Crystal; Space group; System; Theory; Remark; Result
Hg3Pb2S4Se; R3m; lattice parameters set to Pb2Cd3S4Se values; DFT-HSE06; -; theoretical direct band gap 0.622 eV
SiZr3SnO10; R3m; -; MACE-MPA-0 (machine-learned potential); -; softest optical mode frequency at q = 0 (negative if unstable) -314.0 cm-1
carbon dioxide; P4_2/mnm; initialized in the P41212 phase; r²SCAN+D3(BJ); -; ΔE (vs. P42/mnm phase) 0.00 meV per atom
PdNi3La4O10; P-1; -; DFT-HSE06; -; theoretical VBM–CBM gap 2.85 eV
FeSeO; P21/c; -; SOGGA; -; V/N 11.5 Å3/atom
Sn3SSe2Te3; P3m1; lattice parameters set to Pt3SSe2Te3 values; rev-vdW-DF2; doubtful; DOS within ~0.2 eV of EF 0.394 states/eV per atom
CAl4Cl6O; R3m; -; SevenNet-0+D3(BJ) (machine-learned potential); -; ΔEf -0.94 eV atom⁻¹
Sn4Au2Pd; R-3m; -; DFT-PBEsol; without LO-TO splitting; maximum zone-center phonon frequency (no LO-TO splitting) 181 cm-1
Cu2Co; P-3m1; -3% (0001) biaxial strain; DFT (LDA); -; atomic orbital magnetic moment (most magnetic element) 0.059 μ_B
ordered Sn0.5GeSi1.5N4; Pm; -; DFT-PBEsol; -; electron effective mass m* 0.36 m_0
Pd7Ir; Fm-3m; -; DFT-PBEsol; -; V/N 14.4 Å3/atom
Co4TaGe5; P4/mmm; -; HISS; -; net magnetic moment μ 0.42 μ_B/atom